First-principles data

Crystal & Space group & Functional & Remark & Result \\
\hline
GeAlAsSe & P4/mmm & PET-OMat-S (machine-learned potential) & - & Hill shear modulus 42.41 GPa; polycrystalline Young's modulus (Hill) 106.1 GPa; elastic tensor component C11 131.0 GPa; elastic tensor component C12 58.10 GPa; elastic tensor component C13 27.59 GPa; elastic tensor component C33 150.9 GPa \\
InAlNSb & P3m1 & DFT-LDA & without LO-TO splitting & top zone-centre optical mode 668 cm^-1 \\